* Ag2 Au1 Pt1 (#166), uniaxial [0001] strain of -1.2%: DFT (r2SCAN) computed band gap 0.00 eV